Calculated properties

In₃Pd₄Mg₂ [P3̄m1], neutral indium monovacancy (14-fold site), supercell size: 36 atoms by HSE06 => electronic DOS in a window of about ±0.4 eV centered on the Fermi energy 0.304 states/eV per atom
Y3Zr2N4 [P-3m1], neutral N vacancy (site 2 of 2), 36-atom cell by LDA => electronic DOS in a window of about ±0.4 eV centered on the Fermi energy 0.422 states/eV per atom
HfSi2 [C2/c] by HISS => electronic DOS in a window of about ±0.4 eV centered on the Fermi energy 0.204 states/eV per atom
HfFeP [Pnma], S substituting for P, 1 in 8 by PBEsol => electronic DOS in a window of about ±0.4 eV centered on the Fermi energy 0.656 states/eV per atom
CdAl₁₁Ag₃Au₉Sr₆ [P2] by r2SCAN => electronic DOS in a window of about ±0.4 eV centered on the Fermi energy 0.445 states/eV per atom
ZrScN₂ [P4/mmm], tungsten substituting for scandium, 10% W doping by HSE12s => electronic DOS in a window of about ±0.4 eV centered on the Fermi energy 0.190 states/eV per atom
Al₃AgBa [I4mm] by r2SCAN+SOC => electronic DOS in a window of about ±0.4 eV centered on the Fermi energy 0.424 states/eV per atom
GaPd₂Mg [Fm3̄m] by WC => electronic DOS in a window of about ±0.4 eV centered on the Fermi energy 0.399 states/eV per atom
MoTiSiGe [Pmm2], aluminum substituting for germanium, 1 out of 8 by HSEsol => electronic DOS in a window of about ±0.4 eV centered on the Fermi energy 0.409 states/eV per atom
InAg₄ [I4/m] by TPSS => electronic DOS in a window of about ±0.4 eV centered on the Fermi energy 0.278 states/eV per atom
InMo₄GeC₂ [P6̄m2], nitrogen substituting for carbon, 1 out of 8 by LDA => electronic DOS in a window of about ±0.4 eV centered on the Fermi energy 0.601 states/eV per atom
GaIn₅Te₄Se₂ [P3m1], neutral selenium monovacancy (next to 6 In), supercell size: 36 atoms by LDA => electronic DOS in a window of about ±0.4 eV centered on the Fermi energy 0.351 states/eV per atom
AlCu₅Ag₆ [Amm2], neutral interstitial oxygen, supercell size: 36 atoms by r2SCAN+rVV10 => electronic DOS in a window of about ±0.4 eV centered on the Fermi energy 0.271 states/eV per atom
Ca2AgCu3Sn4 [P-4m2] by rev-vdW-DF2 => electronic DOS in a window of about ±0.4 eV centered on the Fermi energy 0.392 states/eV per atom
CaRuPd2Ga4 [R-3m], Hf substituting for Ca, 1 in 4 by HSE06 => electronic DOS in a window of about ±0.4 eV centered on the Fermi energy 0.287 states/eV per atom
Al2Ga2N2PSb [Amm2] by PBEsol => electronic DOS in a window of about ±0.4 eV centered on the Fermi energy 0.172 states/eV per atom, enthalpy of mixing ΔH_mix from the Amm2 end members Ga₄N₂PSb and Al₄N₂PSb 7.437 meV atom⁻¹